ZnMoO$_{4}$, B dopant on a Zn site in a sheet, 1 in 6
functional: HISS
calculated largest energy gap near the Fermi level: 2.581 eV
calculated E$_{gap}$ (HOMO-LUMO): 2.128 eV
total spin moment m$_s$ of the cell: 1 μ_B
max. atomic spin moment m$_s$: 0.531 μ_B

KTlCl2 (space group R3m)
functional: LC-ωPBE
calculated largest energy gap near the Fermi level: 9.618 eV
calculated E$_{gap}$ (HOMO-LUMO): 9.618 eV

HfNi4 (space group I4/m)
functional: r2SCAN+rVV10
near-Fermi-level density of states (DOS, window half-width ≈ 0.4 eV): 1.079 states/eV per atom

RbKGa2H2 (space group Cm)
functional: SevenNet-l3i5+D3(BJ) (machine-learned potential)
KGaH–RbGaH mixing energy (R$\bar{3}$m endmembers as reference): 2.162 meV/atom

tetragonal ZrScGe (space group P4/nmm), (001) facet, film thickness 15.0 Å
functional: GAM
surface energy: 0.8 J m-2

tetragonal K$_2$Rb$_2$OBr$_2$ (space group I4/mmm), (100) facet, film thickness 10.3 Å
functional: MVS
calculated electronic band gap: 1.9 eV

Mg3CdTe4 (space group Pm-3m)
functional: TM
enthalpy of formation: -0.7 eV atom⁻¹

monoclinic zirconium(IV) molybdate (space group C2/m), Hf atom occupying a Zr lattice site (Hf$_{Zr}$), 1 of 4 replaced
functional: MS1
remark: doubtful: it includes the strain energy of another functional's geometry
substitution energy E$_{sub}$: -0.8 eV

Ni$_2$PtCo$_3$, (001) surface slab, thickness ≈ 10 Å
functional: PBEsol+DMFT
maximum long-time d-shell magnetic moment in the paramagnetic phase: 1.750 μ_B
maximum instantaneous local moment of a d shell: 1.923 μ_B

laurionite-type BaHOCl, neutral H self-interstitial (H$_{i}$), 32-site supercell
functional: GW (G0W0@HSE06)
calculated largest energy gap near the Fermi level: 5.319 eV
calculated E$_{gap}$ (HOMO-LUMO): 1.949 eV

tetragonal AuNi$_4$La$_2$Sb$_3$ (space group P$\bar{4}$m2), neutral missing Ni atom (v$_{Ni}$) (site 1 of 3), 30-atom supercell, elemental reference states
functional: vdW-DF2
remark: doubtful: it includes the strain energy of another functional's geometry
energy of formation: -0.2 eV

trigonal ThNa$_2$P$_2$ (space group P$\bar{3}$m1), As atom occupying a P lattice site (As$_{P}$), 1 of 18 replaced
functional: r2SCAN meta-GGA
cell parameter a: 4.391 Å
length of lattice vector c: 7.393 Å
average nearest-neighbor distance at the 7-coordinate dopant site: 2.950 Å
relative change in volume per atom: 0.451 %